Computed values

At the RPBE ΔSCF on r2SCAN+rVV10 geometries level, a surface Ti atom (bonded to 3 O and 3 N; 0.9 Å below the surface's top heavy atom; one of 12 alike) of TiN(111), with a full layer of O in the places of the next N (remark: its lab check passed, but had no case like this; an idealized termination) shows a Ti 2p3/2 binding energy shift relative to the substrate peak of 0.59 eV.

According to DFT-r2SCAN, the point defect H$_{\mathrm{i}}$ in monoclinic HfO$_{2}$ (P2$_{1}$/c) (q = -1) has a distance between H and its nearest Hf neighbour of 1.96 Å, a bond-stretching force constant k between H and its nearest Hf neighbor of 3.3 eV/Å², a d(H–Hf) for the 2nd closest Hf atom of 1.98 Å, a H–Hf stretching force constant for the 2nd nearest Hf atom of 2.5 eV/Å², a distance between H and its nearest O neighbour of 2.13 Å and a bond-stretching force constant k between H and its nearest O neighbor of 3.0 eV/Å².

According to r2SCAN-D4//ωB97X-D3(BJ), the reactant-side complex (gas-phase insertion, PtCl2(CO)2 + SiH2 → Pt(SiH2Cl)Cl(CO)2) (singlet) (remark: not checked against measurements) has a H − H(separated reactants) at 298 K of -85.5 kJ/mol.

At the r2SCAN-D4//ωB97X-D3(BJ) level, the reaction SnH$_{3}$Br(g) → SnH$_{3}$(g) + Br(g) (remark: not checked against measurements) shows a BDE at 0 K of 3.39 eV.

According to rev-vdW-DF2//r2SCAN+rVV10, the ligand transfer F* + AlCl(CH3)2 → CH3* + AlFCl(CH3), which hands CH3 to the added Hf atom (originally bonded to 6 F) on HfF$_{4}$(100) with an extra HfF$_{4}$ formula unit (1.52 nm² slab cell) (remark: not checked against measurements) has a reactant adsorption energy before reaction (negative means binding) of -1.50 eV, a ΔE$_{rxn}$ (separated reactants → separated products) of 0.38 eV, an E(adsorbed products) − E(separated reactants) of -0.91 eV and an E$_{des}$ of the gaseous product of 1.30 eV.

At the r2SCAN+rVV10 level, a Ru atom (in C8H10ORu; bonded to 7 C, and to 3 Ru of the surface) of reacted RuCpEt(CO)2 (split into C8H10ORu (on Ru) and CO (on Ru)) on pristine ruthenium (0001) substrate (adsorption density 0.99 nm⁻²) (remark: other products may be lower) shows a shortest Ru–C bond length of 1.93 Å, a Ru-C bond length (max) of 2.30 Å, a shortest bond length Ru-Ru (to the surface) of 2.58 Å, a longest bond length Ru-Ru (to the surface) of 2.85 Å and a height relative to the topmost heavy atom of the surface before adsorption of 2.3 Å.

According to r2SCAN+rVV10, rutile-phase TiO$_{2}$ containing 1 Nd and 1 Ta in place of Ti atoms per 8 formula units (minimum-energy configuration among those examined, no residual stress, sp. gr. P1, rutile parent-cell axes (a ≤ b)) (remark: not checked against measurements; functionals give different forms of the rutile cell; from finite fields, so perhaps 2-3% low) has an optical dielectric constant along the a axis of 5.35, an ε^∞_bb of 5.31 and an ε$_{∞}$ (E ∥ c) of 6.27.

According to scalar-relativistic r2SCAN, the F + Zn system (two neutral atoms in free space) (lowest-energy electronic solution found) has an energy of the second-lowest electron configuration found relative to the lowest at r = 0.15 Å of 0.33 eV, an energy of the second-lowest electron configuration found relative to the lowest at r = 0.2 Å of 0.80 eV, an energy of the second-lowest electron configuration found relative to the lowest at r = 0.25 Å of 0.88 eV, an energy of the second-lowest electron configuration found relative to the lowest at r = 0.6 Å of 0.87 eV and an energy of the second-lowest electron configuration found relative to the lowest at r = 0.7 Å of 0.03 eV.